Computed values

| Crystal | System | Theory | Remark | Harmonic wavenumber (intensity-weighted mean) [cm-1] | Harmonic wavenumber with D in place of H [cm-1] |
|---|---|---|---|---|---|
| alpha-cristobalite SiO₂ (101) surface carrying 4.9 × 10¹⁴ single silanols/cm² | band of the O-H stretch of weakly hydrogen-bonded OH bonded to Si (the higher in wavenumber of 2 such; 2 modes per cell) at the reacting site before the step O-SiMe3* + ZrCl4 → O-ZrCl3* + SiMe3Cl (earlier: SiMe3(NMe2) binds at O-H and loses NMe2 as HNMe2), 1.6 nm² cell | r2SCAN+rVV10 | such values missed their lab check in r2SCAN+rVV10 | 3751 | 2732 |